Computed values

MACE-MPA-0 (machine-learned potential) predicts that a (110) slab of CsCl-type FeSi (slab thickness = 17.4 Å) has a surface energy of 1.73 J/m^2.
r²SCAN predicts that a neutral vacancy on the Al sublattice (next to 6 Al and 6 Cu) in Al₃Cu₃Pt in R3m (calculated in a cell of 28 atoms) has a DOS within ~0.4 eV of EF of 0.356 states/eV per atom.
GGA-PBEsol predicts that a (112̄0) slab of MoTi₃C₄ in R3̄m (slab thickness = 4.6 Å) has a surface energy of 3.71 J/m^2.
r²SCAN gives the (100) surface of Au8Ag3 in C2/m (13.2 Å film) a surface energy of 1.10 J/m^2.